Simulation summary

| crystal | case | functional | remark | min. He ion impact energy for threshold recoil [eV] | min. Ne ion impact energy for threshold recoil [eV] | min. Ar ion impact energy for threshold recoil [eV] | min. Kr ion impact energy for threshold recoil [eV] | min. Xe ion impact energy for threshold recoil [eV] | minimum incident electron energy to transfer the threshold recoil energy [keV] |
|---|---|---|---|---|---|---|---|---|---|
| clean W(110) surface after addition of 3.5 Cl/nm² | recoil ejection of Cl from the surface, kick along the outward normal to the Cl atom, which has 3 Cl-W bonds to the surface and is outermost, 0.85 nm² cell at 0 K | r2SCAN molecular dynamics | this method missed its lab check on differences between elements' cohesive energies; from the kinematics of one elastic head-on hit from behind, so not a sputtering threshold | 11.9 | 4.71 | 4.37 | 5.21 | 6.51 | 66.1 |